Calculated properties

Ba2P2TeO9 (P-1); r²SCAN; effective mass of electrons 1.80 m_0
C16H8N2 (P-1); r2SCAN+rVV10; effective mass of electrons 3.00 m_0
Cs2MgPu2S6 (C2/m); r2SCAN+rVV10; effective mass of electrons 14.00 m_0
K2(N3)Br (P4/mbm); r²SCAN; effective mass of electrons 0.77 m_0
C16H14CuIN2S3 (P-1); r2SCAN+rVV10; effective mass of electrons 4.80 m_0
TiO2 (P3121); r²SCAN; effective mass of electrons 1.70 m_0; vs measured: TiO2 (anatase, I41/amd): electron mass 1 m_e (smallest effective mass, slightly oxygen-deficient)
Li4CuO3 (Cc); r²SCAN; effective mass of electrons 49.00 m_0
Li2FeCl4 (lithium iron(II) chloride) (Cmmm); r2SCAN+U; effective mass of electrons 20.00 m_0
stibivanite (VSb2O5) (C2/c); r2SCAN+U; effective mass of electrons 1.10 m_0
Fr2H2Se (C2/c); r2SCAN+rVV10; effective mass of electrons 0.47 m_0
HgIn5Br6 (C2/m); r2SCAN+rVV10; effective mass of electrons 0.82 m_0
MnSnVF6 (P-31c); r2SCAN+U; effective mass of electrons 0.71 m_0
BiThNTe2 (P4/nmm); r2SCAN+rVV10; effective mass of electrons 0.19 m_0
Na2Li2NiF6 (P-31m); r2SCAN+U; effective mass of electrons 26.00 m_0
C10H8Cl2N2OSV (P-1); r2SCAN+rVV10; effective mass of electrons 9.30 m_0
CrN6H18I7 (C2/m); r2SCAN+U+rVV10; effective mass of electrons 4.00 m_0
LiSrIrF6 (P312); r²SCAN; effective mass of electrons 7.30 m_0
SrCaSi (P4/nmm); r²SCAN; effective mass of electrons 0.44 m_0
Gd2GeWO8 (I-4); r²SCAN; effective mass of electrons 2.80 m_0
Tl2PtBrCl5 (I4mm); r2SCAN+rVV10; effective mass of electrons 0.61 m_0
BaMgBe2(BO3)2F2 (P-3c1); r²SCAN; effective mass of electrons 0.55 m_0
Sr3In2F12 (P4/mbm); r²SCAN; effective mass of electrons 0.59 m_0
Bi2Sn2S5 (P-3m1); r2SCAN+rVV10; effective mass of electrons 0.28 m_0
CsRbMoO4 (P21/m); r²SCAN; effective mass of electrons 6.50 m_0
MgAu2O4 (I41/a); r²SCAN; effective mass of electrons 3.90 m_0
PtSeS (R-3m); r2SCAN+rVV10; effective mass of electrons 0.48 m_0
Tl2PbHfSe4 (C2/c); r2SCAN+rVV10; effective mass of electrons 0.31 m_0
NdBiO4 (P2/c); r²SCAN; effective mass of electrons 0.45 m_0
SrMgSF2 (P4mm); r²SCAN; effective mass of electrons 0.45 m_0
TlCu2AsCl6 (R-3); r2SCAN+rVV10; effective mass of electrons 0.67 m_0
C19H14Cl2O2 (P-1); r2SCAN+rVV10; effective mass of electrons 14.00 m_0
SrTcN3 (C2/c); r²SCAN; effective mass of electrons 3.30 m_0